Calculated properties

Formula & Symmetry & Case & Functional & Remark & E_surf [J m-2] \\
\hline
SrCu2Ge2(102) surface & I4/mmm & - & DFT-r2SCAN & - & 0.9 \\
MnMoN2 & Pbcm & (104) surface & DFT-r2SCAN & - & 2.3 \\
Zn2BeS3(010) surface & Cmc21 & - & r2SCAN+rVV10 & - & 0.7 \\
CoPSe(001) surface & Pbca & NSP calculation & DFT-r2SCAN & - & 0.7 \\
NiGeAs(110) surface & Pmn21 & NSP calculation & DFT-r2SCAN & - & 0.9 \\
Mg2Mo2C(0001) surface & P-3m1 & - & DFT-r2SCAN & - & 0.7 \\
Ag4PbMg13In2Te20(112) surface & P1 & - & r2SCAN+rVV10 & - & 0.5 \\
Yb4SiTe2(213) surface & I-42d & - & DFT-r2SCAN & may be polar & 0.7 \\